Simulation summary

[PBE] LiMgNdHg [F-43m, #216] (remark: not the ground state): density of states within about 0.2 eV of the Fermi energy = 2.199 states/eV per atom, mean magnitude of the group velocity on the Fermi surface = 1.205 10⁵ m/s, DOS spin polarization near EF = 50.82 %, maximum site-projected spin moment = 3.429 Bohr magnetons
[LDA] CoCdB2 [Amm2, #38], at p = 2.5 GPa: density of states within about 0.2 eV of the Fermi energy = 0.537 states/eV per atom, mean magnitude of the group velocity on the Fermi surface = 3.020 10⁵ m/s
[BLYP] AgCoO2 [P4/mmm, #123] (remark: not the ground state): density of states within about 0.2 eV of the Fermi energy = 1.232 states/eV per atom, mean magnitude of the group velocity on the Fermi surface = 1.894 10⁵ m/s, DOS spin polarization near EF = -72.11 %, maximum site-projected spin moment = 2.622 Bohr magnetons, energy relative to the R-3m phase = 498.2 meV/atom
[MS2] CaSn2ZnSe4 [P4mm], at 2 GPa: density of states within about 0.2 eV of the Fermi energy = 0.206 states/eV per atom
[rev-vdW-DF2] HfFeGe [P-62m, #189], -3% biaxial strain parallel to (10-10): density of states within about 0.2 eV of the Fermi energy = 0.552 states/eV per atom
[r2SCAN] TiMoVN3 [Imm2, #44], at p = 3 GPa: density of states within about 0.2 eV of the Fermi energy = 0.604 states/eV per atom
[PBEsol] rocksalt SnP [Fm-3m, #225]: density of states within about 0.2 eV of the Fermi energy = 0.330 states/eV per atom, mean magnitude of the group velocity on the Fermi surface = 13.58 10⁵ m/s, arithmetic mean of the Voigt and Reuss shear moduli = 46.92 GPa, VRH Young's modulus = 118.7 GPa, second-order elastic constant C11 = 188.7 GPa, second-order elastic constant C12 = 31.57 GPa
[PBE] TiNb2MoN4 [P3m1, #156], +1% biaxial strain parallel to (11-20): density of states within about 0.2 eV of the Fermi energy = 0.387 states/eV per atom, E_strained − E_unstrained = 4.023 meV/atom, average in-plane stress (tensile positive) = 6.328 GPa
[PBE] AuLiZn2 [Fm-3m, #225]: density of states within about 0.2 eV of the Fermi energy = 0.258 states/eV per atom, mean magnitude of the group velocity on the Fermi surface = 12.49 10⁵ m/s, arithmetic mean of the Voigt and Reuss shear moduli = 23.94 GPa, VRH Young's modulus = 65.54 GPa, second-order elastic constant C11 = 88.81 GPa, second-order elastic constant C12 = 80.64 GPa
[vdW-DF-cx] WSnS3Se [P3m1], +2% biaxial strain in the (0001) plane, other dimensions held: density of states within about 0.2 eV of the Fermi energy = 0.260 states/eV per atom
[r2SCAN] HfZrTi2Si4 [Pm, #6]: density of states within about 0.2 eV of the Fermi energy = 0.249 states/eV per atom
[LDA] CaSnNP [R3m, #160]: density of states within about 0.2 eV of the Fermi energy = 0.122 states/eV per atom
[PBEsol] La2GeMoN4 [P-6m2, #187] (remark: doubtful): density of states within about 0.2 eV of the Fermi energy = 0.285 states/eV per atom
[LDA] Fe2CoPd [Pmmm, #47]: density of states within about 0.2 eV of the Fermi energy = 1.133 states/eV per atom, mean magnitude of the group velocity on the Fermi surface = 2.644 10⁵ m/s, DOS spin polarization near EF = -57.20 %, maximum site-projected spin moment = 2.651 Bohr magnetons
[LDA] FeNiZnPb [P4mm, #99]: density of states within about 0.2 eV of the Fermi energy = 0.841 states/eV per atom, mean magnitude of the group velocity on the Fermi surface = 2.429 10⁵ m/s, DOS spin polarization near EF = -60.84 %, maximum site-projected spin moment = 2.721 Bohr magnetons
[PBEsol] VPd3Ni2SiGe2 [Pm, #6], (001) in-plane biaxial strain of +2.4%, no out-of-plane cell relaxation: density of states within about 0.2 eV of the Fermi energy = 0.682 states/eV per atom, DOS spin polarization near EF = -13.32 %, maximum site-projected spin moment = 1.180 Bohr magnetons, E_strained − E_unstrained = 16.55 meV/atom, average in-plane stress (tensile positive) = 7.805 GPa
[PBE] LaAlPb [I41md]: density of states within about 0.2 eV of the Fermi energy = 0.464 states/eV per atom
[LDA] ZrMoN2 [R-3m, #166]: density of states within about 0.2 eV of the Fermi energy = 0.531 states/eV per atom, mean magnitude of the group velocity on the Fermi surface = 4.851 10⁵ m/s
[LDA] NaCl-type CdTe: density of states within about 0.2 eV of the Fermi energy = 0.458 states/eV per atom, mean magnitude of the group velocity on the Fermi surface = 5.944 10⁵ m/s, arithmetic mean of the Voigt and Reuss shear moduli = 24.16 GPa, VRH Young's modulus = 64.08 GPa, second-order elastic constant C11 = 114.4 GPa, second-order elastic constant C12 = 35.02 GPa [experiment: CdTe (F-43m): shear modulus = 14.2 GPa, Young's modulus = 36.5 GPa (polycrystal, 298 K, hot-pressed)]
[r2SCAN] Ta3W4Ag [Pm, #6]: density of states within about 0.2 eV of the Fermi energy = 0.684 states/eV per atom
[PBEsol] Sn4As3 [R-3m] (remark: doubtful): density of states within about 0.2 eV of the Fermi energy = 0.335 states/eV per atom
[r2SCAN+D3(BJ)] Au2In3Sb [R3m]: density of states within about 0.2 eV of the Fermi energy = 0.338 states/eV per atom
[rVV10] GaB2N2Sb [Cm], on the lattice of AlB2N2Sb (remark: doubtful): density of states within about 0.2 eV of the Fermi energy = 0.165 states/eV per atom
[PBEsol] rocksalt ZrC: density of states within about 0.2 eV of the Fermi energy = 0.153 states/eV per atom, mean magnitude of the group velocity on the Fermi surface = 5.573 10⁵ m/s, second-order elastic constant C12 = 105.9 GPa, second-order elastic constant C44 = 154.2 GPa [experiment: C12 = 99 GPa (rock salt, single crystal), C44 = 159.3 GPa (rock salt, single crystal)]